DFT results

## (101) surface of α-cristobalite SiO2 with 4.9 Q³ silanols/nm², band of the O-H stretch of weakly hydrogen-bonded OH bonded to Si (the lower in wavenumber of 2 such; one mode per cell) at the reacting site after the step O-Hf(C5H5)(OH)2* + H2O → O-Hf(OH)3* + CpH (earlier: HfCp(NMe2)3 binds at O-H and loses NMe2 as HNMe2, then H2O replaces the grafted group's NMe2 with OH, releasing HNMe2 (twice)), computational cell 1.6 nm² in area
PBEsol results
remark: not checked against measurements; the product may have lower forms; rough, from few k-points
IR intensity per cell summed over both in-plane directions: 570 km/mol

## (2×1) Si(001) with H termination everywhere else, band of the umbrella of GeH3 bonded to Si (one mode per cell) at the reacting site after the step Ge2H6(g) → GeH3* + GeH3* (at the two atoms of one dimer (bare Si and bare Sn)), computational cell 2.4 nm² in area
rev-vdW-DF2 results
remark: not checked against measurements; the product may have lower forms
surface-normal component of the infrared intensity per cell: 110 km/mol

## amorphous InGaZnO4 with a surface OH density of 6.9 nm⁻², band of the O-H stretch of weakly hydrogen-bonded OH bonded to Ga (one mode per cell) at the reacting site before the step O-H* + SiMe3(NMe2) → O-SiMe3* + HNMe2, computational cell 1.2 nm² in area
r²SCAN+rVV10 results
remark: not checked against measurements; one small patch, and a learned potential made the glass
surface-normal component of the infrared intensity per cell: 1.0 km/mol